formula, system, method, remark, additional specific resistance due to the solute [fΩ m²], areal resistance [fΩ m²], electron reflection coefficient R (mean) [%], Landauer G/A [×10¹⁵ S/m²]
Ti substituting for Al at the Σ5 (310)[001] symmetric tilt grain boundary in CsCl-type RuAl, 3.55 solute atoms per nm², r²SCAN + Landauer transport, this method missed its lab check on pure metals' clean boundaries; the solute hardly binds there; the solute's site lies off the boundary plane; may not be converged, 0.13, 2.52, 76.7, 0.3043
Al at the Σ3(111)[1-10] coherent twin boundary in fcc Cu, "substituting for Cu, 1.51 solute atoms per nm²", r²SCAN + Landauer transport, this method missed its lab check on pure metals' clean boundaries; the solute hardly binds there; the solute's site lies off the boundary plane; may not be converged, 0.011, 0.0361, 3.87, 1.073
Si at a (10-12)[1-210] STGB in hcp Ru, "substituting for Ru, 2.92 solute atoms per nm²", r²SCAN + Landauer transport, this method missed its lab check on pure metals' clean boundaries; may not be converged, 0.017, 0.561, 49.4, 0.8801
interstitial B at the Σ5 (310)[001] symmetric tilt grain boundary in L12 Al3Sc, 0.95 solute atoms per nm², LAK + Landauer transport, the same calculation in r2SCAN missed its lab check on pure metals' clean boundaries; may not be converged, 0.14, 1.95, 53.0, 0.2713